LaLi5F8 (I-4m2, no. 119); GGA-PBEsol (remark: doubtful: the cell is unstable against strain in DFT); elastic constant C11: 102.3 GPa; elastic constant C12: 36.36 GPa; elastic constant C13: 54.77 GPa; elastic constant C33: 126.9 GPa; elastic constant C44: 28.03 GPa
Ag2ZrF6 (P-31m, no. 162); GGA-PBEsol (remark: doubtful: the cell is unstable against strain in DFT); elastic constant C11: 54.96 GPa; elastic constant C12: 49.16 GPa; elastic constant C13: 61.41 GPa; elastic constant C33: 85.46 GPa; elastic constant C44: 3.32 GPa
Sc2AsO (R-3m); MACE-MPA-0 (machine-learned potential); elastic constant C11: 89.92 GPa; elastic constant C12: 88.60 GPa; elastic constant C13: 79.11 GPa; elastic constant C33: 155.7 GPa; elastic constant C44: 63.17 GPa
In6Al2O (Fm-3m); SevenNet-0 (machine-learned potential); elastic constant C11: 34.75 GPa; elastic constant C12: 30.53 GPa; elastic constant C44: -4.31 GPa
WInAl2 (I4/mmm, no. 139); GGA-PBEsol (remark: doubtful: the cell is unstable against strain in DFT); elastic constant C11: 158.5 GPa; elastic constant C12: 191.5 GPa; elastic constant C13: 80.46 GPa; elastic constant C33: 244.9 GPa; elastic constant C44: 67.99 GPa
NaKSeS (P3m1, no. 156); GGA-PBEsol (remark: doubtful: the cell is unstable against strain in DFT); elastic constant C11: 36.38 GPa; elastic constant C12: 30.49 GPa; elastic constant C13: -0.90 GPa; elastic constant C33: 57.29 GPa
Ti6GeSi (P-6m2); GGA-PBEsol (remark: doubtful: the cell is unstable against strain in DFT); elastic constant C11: -70.87 GPa; elastic constant C12: 398.9 GPa; elastic constant C13: 90.35 GPa; elastic constant C33: 260.1 GPa; elastic constant C44: 58.62 GPa
TiNb2GaC3 (R3m, no. 160); GGA-PBEsol (remark: doubtful: the cell is unstable against strain in DFT); elastic constant C11: 353.8 GPa; elastic constant C12: 122.4 GPa; elastic constant C13: 141.4 GPa; elastic constant C33: 246.2 GPa; elastic constant C44: -63.30 GPa
TaNbCuNi (P4mm); PET-OMat-S (machine-learned potential); elastic constant C11: 178.7 GPa; elastic constant C12: 203.8 GPa; elastic constant C13: 152.2 GPa; elastic constant C33: 231.4 GPa; elastic constant C44: 67.43 GPa
Nb2MoAu (Fm-3m, no. 225); MACE-MPA-0 (machine-learned potential); elastic constant C11: 163.6 GPa; elastic constant C12: 192.6 GPa; elastic constant C44: 36.49 GPa
TiAgAl3 (P3m1, no. 156); EAM (force field); elastic constant C11: 56.05 GPa; elastic constant C12: 80.31 GPa; elastic constant C13: 49.87 GPa; elastic constant C33: 117.7 GPa; elastic constant C44: -10.30 GPa
BaMgO2 (P4/nmm, no. 129); GGA-PBEsol (remark: doubtful: the cell is unstable against strain in DFT); elastic constant C11: 106.6 GPa; elastic constant C12: 169.5 GPa; elastic constant C13: 41.33 GPa; elastic constant C33: 175.2 GPa; elastic constant C44: 40.46 GPa
In2Ga2NAs3 (P3m1, no. 156); PET-OMat-S (machine-learned potential) (remark: doubtful: the cell is unstable against strain in DFT); elastic constant C11: -53.23 GPa; elastic constant C12: 178.1 GPa; elastic constant C13: 36.45 GPa; elastic constant C33: 125.8 GPa; elastic constant C44: 23.02 GPa
TiZr4 (R-3m); MACE-MPA-0 (machine-learned potential); elastic constant C11: 125.8 GPa; elastic constant C12: 82.97 GPa; elastic constant C13: 67.33 GPa; elastic constant C33: 143.3 GPa; elastic constant C44: 5.58 GPa
Hf3Sb (Pm-3m, no. 221); PET-OMat-S (machine-learned potential); elastic constant C11: 103.8 GPa; elastic constant C12: 119.0 GPa; elastic constant C44: 67.65 GPa
Cs2TlVSe4 (I-42m, no. 121); GGA-PBEsol; elastic constant C11: 37.03 GPa; elastic constant C12: 5.79 GPa; elastic constant C13: 4.23 GPa; elastic constant C33: 55.11 GPa; elastic constant C44: 0.61 GPa
Na2PbGeS4 (I-42m, no. 121); PBE0; elastic constant C11: 57.02 GPa; elastic constant C12: 10.21 GPa; elastic constant C13: 18.90 GPa; elastic constant C33: 68.11 GPa; elastic constant C44: 5.55 GPa; highest zone-centre vibration of the computed cell: 390.0 cm⁻¹
W4AuSnC2 (P-6m2, no. 187); PET-OMAD-S (machine-learned potential) (remark: doubtful: the cell is unstable against strain in DFT); elastic constant C11: 290.7 GPa; elastic constant C12: 154.9 GPa; elastic constant C13: 175.4 GPa; elastic constant C33: 308.0 GPa; elastic constant C44: -0.25 GPa
Ta2TiWC3 (R3m, no. 160); PET-OMat-S (machine-learned potential); elastic constant C11: 438.4 GPa; elastic constant C12: 150.3 GPa; elastic constant C13: 187.6 GPa; elastic constant C33: 416.9 GPa; elastic constant C44: -11.33 GPa
Mo2AlRh (I4/mmm, no. 139); GGA-PBEsol (remark: doubtful: the cell is unstable against strain in DFT); elastic constant C11: 271.6 GPa; elastic constant C12: 315.1 GPa; elastic constant C13: 149.2 GPa; elastic constant C33: 376.6 GPa; elastic constant C44: 120.2 GPa
MgPd2Ag (P4/mmm, no. 123); SevenNet-0 (machine-learned potential) (remark: doubtful: it relaxed to a cell whose proportions differ from the given one's by over 8%); elastic constant C11: 96.15 GPa; elastic constant C12: 98.68 GPa; elastic constant C13: 95.92 GPa; elastic constant C33: 110.8 GPa; elastic constant C44: 38.30 GPa
ScPtRhIn (F-43m, no. 216); HSE (remark: doubtful: the cell is unstable against strain in DFT); elastic constant C11: 71.97 GPa; elastic constant C12: 204.7 GPa; elastic constant C44: 82.13 GPa
CsNbO3 (R3m); GGA-PBEsol (remark: doubtful: the cell is unstable against strain in DFT); elastic constant C11: 152.8 GPa; elastic constant C12: 46.34 GPa; elastic constant C13: 14.96 GPa; elastic constant C33: 160.3 GPa; elastic constant C44: 8.25 GPa
SrBi2HfO6 (R3, no. 146); SevenNet-l3i5 (machine-learned potential); elastic constant C11: 126.0 GPa; elastic constant C12: 107.1 GPa; elastic constant C13: 44.90 GPa; elastic constant C33: 98.17 GPa; elastic constant C44: 24.25 GPa